First-principles data

AlInSb₂ (aluminum indium antimonide) (space group No. 115) by MACE-MPA-0 (machine-learned potential) => formation energy referenced to the F4̄3m phases of InSb and AlSb 4.359 meV/atom